At the r2SCAN, harmonic level, NiCa$_4$O$_6$ (R$\bar{3}$c, no. 167) (element: Ca) shows a r2SCAN rms vibrational amplitude of Ca per Cartesian direction at 298 K of 0.076 Å.